WO3 [Pm-3m] / HISS+SOC (remark: without LO-TO splitting) / highest-frequency Γ mode without LO–TO splitting: 601 cm⁻¹